First-principles data

formula & symmetry & system & method & net magnetic moment μ [μB per atom] \\
\hline
Co3Si2 & P4/mmm & on the lattice of Co3Al2 & r2SCAN & 0.66 \\